ordered HgSn0.5Si0.25Ge0.25As2 (Amm2, #38) by BEEF-vdW (remark: doubtful: it includes the strain energy of another functional's geometry) => mixing energy relative to Hg2SnSiAs4 and Hg2SnGeAs4 in the I-42m structure 1.137 meV/atom